First-principles data

When CsGeS₃ (space group P1̄) is calculated with DFT (PBEsol), the atomic volume is 28.6 Å3/atom.